PBE0-D3(BJ) on r2SCAN+rVV10 geometries predicts that the reaction Al-O + H2O → Al-OH + H-O of one molecule with one Al-O bond in glassy LaAlO3 (for the bond that gave the lowest TS in the search) (remark: barely checked against measurements; a learned potential made the glass; probably about 0.2 eV too low, to judge by coupled cluster on molecules; the search is unsure in glasses with a metal; the molecule may have easier ways to react; the attacked bond doesn't fully break; includes the molecule's move from another atom, where it may react more easily) has an activation barrier (from the molecule's lowest state beside the bond) of 0.08 eV.

PBEsol ΔSCF on r2SCAN+rVV10 geometries gives an F atom (bonded to Si) of intact adsorbed SiF4 on hydroxylated (-111) face of monoclinic-phase ZrO2 bearing 4.5 bridging OH groups per square nanometer (adsorbate coverage of 0.75 per nm²) (remark: its lab check passed, but had no case like this; a bond of the surface opens) a core-level F 1s binding energy (from the vacuum level of the adsorbate-free surface, calibrated to one measured line) of 690.11 eV.

HSE06 ΔSCF predicts that a Si atom (bonded to 3 O at 1.62 to 1.64 Å and 1 Si at 2.54 Å; 1.4 Å from the defect's centre; 2.2 Å into the amorphous SiO2 from the interface) at an O vacancy (charge 0; 0.9 Å into the amorphous SiO2 from the interface) in a stack of SiO2 on Si(110) (remark: atoms' shifts narrowly missed their lab check; one small model of the interface; the frozen core made Si's shifts 12% too large in test molecules) has a core-level Si 2p binding-energy shift (relative to the same atom without the defect) of -0.76 eV.

PBEsol ΔSCF on r2SCAN+rVV10 geometries predicts that a surface O atom (bonded to Hf, and to Zn of the adsorbate; 0.1 Å above the adsorbate-free surface's top heavy atom) beside the adsorbed product of the step O-H* + O-ZnEt* → (O)2Zn* + C2H6 (earlier: ZnEt2 binds at O-H and loses Et as C2H6) on hydroxyl-covered monoclinic HfO2(-111) with OH densities of 2.3 nm⁻² (terminal) and 2.3 nm⁻² (bridging) (adsorbate coverage of 0.76 per nm²) (remark: its lab check passed, but had no case like this; the product may have lower forms) has a core-level O 1s binding energy (from the vacuum level of the adsorbate-free surface, calibrated to one measured line) of 534.77 eV and a core-level O 1s binding-energy shift (relative to the substrate's own line) of -0.58 eV.

rev-vdW-DF2 gives the reaction CH2CHCCCHCHC* → CHCHCCCHCHC* + H* on Ir(100) (remark: this method missed its lab check) an activation barrier from the adsorbed reactant of 0.33 eV.

transition-state theory on r2SCAN+rVV10 gives the reaction Si-O + HCl → Si-Cl + H-O of one molecule with one Si-O bond in borosilicate glass with an atomic ratio B:Si = 4:15 (modeled as Si30B8O72) (for a single site chosen for its low-energy transition state, bond length 1.62 Å, the Si under attack bound to 4 O and the departing O to 1 B and 1 Si at 136° to that bond) (remark: not checked against measurements; the glass is a bond-switching model; rough, as the saddle's unstable mode wasn't resolved; no tunnelling or back reaction) a log10 of the prefactor in s⁻¹ (including the zero-point term, 900 °C) of 11.2.

r²SCAN predicts that a single interstitial K atom in a-W4N (geometry-optimized from the largest cavities, site average) (remark: a learned potential made the glass) has a Bader charge of K (at rest) of 0.59 e, a Bader volume of K (at rest) of 13.1 Å³, a magnetic moment of K (at rest) of 0 μB and a distance from K to its nearest atom (at rest) of 2.44 Å.

r2SCAN-D4//ωB97X-D3(BJ) predicts that the reactant adduct in the vapor-phase protolysis step NbF5 + CH3CH2OH → Nb(CH3CH2O)F4 + HF (spin singlet) (remark: not checked against measurements) has an enthalpy at 298 K relative to the separated reactants of -95.7 kJ/mol.